formula  symmetry  case  theory  remark  result  experiment
PdPt3GeSi3  Pm, no. 6  -  DFT (PBE)  doubtful: it includes the strain energy of another functional's geometry  energy of formation -0.6 eV/atom  -
CoPd  P-3m1, no. 164  -  DFT (PBEsol)  not the ground state  net moment 0.0 μB/atom  CoPd (Fm-3m): saturation moment per atom 1.16 μB (extrapolated to 0 K and infinite field, magnetic induction)
NbRu2HfO8  P2/m, no. 10  -  LAK  doubtful  spin polarisation near the Fermi level -83.32 %; largest spin moment on one atom 1.146 μB  -
W2MoS6  P3m1  +3% biaxial strain in the (0001) plane  rVV10  without LO-TO splitting  top optical phonon 429 cm-1  -